Task: estimate the r2SCAN result for Mn5Fe3 (Cmmm).
Answer: states at the Fermi level per eV per atom of its element (Mn 3d) 0.38 and states at the Fermi level per eV per atom of its element (Fe 3d) 0.64

Q: What does r2SCAN give for InNbS2 (P-6m2)?
A: The states at the Fermi level per eV per atom of its element (In 5s) is 0.054, the states at the Fermi level per eV per atom of its element (In 5p) is 0.56, the states at the Fermi level per eV per atom of its element (Nb 4d) is 0.56 and the states at the Fermi level per eV per atom of its element (S 3p) is 0.17.

Task: estimate the r2SCAN result for Ni5Co6Fe (#71).
Answer: states at the Fermi level per eV per atom of its element (Fe 3d) 0.54, states at the Fermi level per eV per atom of its element (Co 3d) 0.91 and states at the Fermi level per eV per atom of its element (Ni 3d) 0.61

Q: What does r2SCAN give for Co6FeZr2 (#12)?
A: The states at the Fermi level per eV per atom of its element (Zr 4d) is 0.61, the states at the Fermi level per eV per atom of its element (Fe 3d) is 0.41 and the states at the Fermi level per eV per atom of its element (Co 3d) is 0.80.

Q: What does r2SCAN+rVV10 give for Bi2AuSe (#166)?
A: The states at the Fermi level per eV per atom of its element (Au 5d) is 0.073, the states at the Fermi level per eV per atom of its element (Bi 6s) is 0.021, the states at the Fermi level per eV per atom of its element (Bi 6p) is 0.59 and the states at the Fermi level per eV per atom of its element (Se 4p) is 0.38.

Task: estimate the r2SCAN+rVV10 result for Th6PSe3S2 (#12).
Answer: states at the Fermi level per eV per atom of its element (Th 6d) 0.64, states at the Fermi level per eV per atom of its element (Th 5f) 0.42, states at the Fermi level per eV per atom of its element (P 3p) 0.057, states at the Fermi level per eV per atom of its element (Se 4p) 0.037 and states at the Fermi level per eV per atom of its element (S 3p) 0.040

Task: estimate the r2SCAN+rVV10 result for IrBa2S (#11).
Answer: states at the Fermi level per eV per atom of its element (Ba 5d) 0.14, states at the Fermi level per eV per atom of its element (Ir 5d) 0.39 and states at the Fermi level per eV per atom of its element (S 3p) 0.029

Q: What does r2SCAN give for Ba3Ag3Al (C2/m)?
A: The states at the Fermi level per eV per atom of its element (Ba 5d) is 0.88, the states at the Fermi level per eV per atom of its element (Ag 4d) is 0.037 and the states at the Fermi level per eV per atom of its element (Al 3p) is 0.73.